Simulation summary

crystal & symmetry & theory & remark & m_e* [m_e] \\
\hline
monoclinic CaGeSeTe & P2/m & WC & - & 0.20 \\
Mg2ZnCd2O5 & Imm2 & MS-PBEl & - & 0.22 \\
monoclinic Hg2SSe & C2/m & TASK & - & 0.35 \\
monoclinic As4Ba3In2 & C2/c & GGA-PBEsol & - & 0.13 \\
AgAl2S3I & Cm & r²SCAN & - & 0.27 \\
rhombohedral Hf3S5Se & R3 & rVV10 & - & 0.60 \\
HfCrSi2C4 & P3m1 & rMS-RPBEl & doubtful: the gap is so narrow that the bands may be inverted & 0.16 \\
tetragonal Ag2Ca2F2SeTe & P4mm & GGA-PBEsol & - & 0.23 \\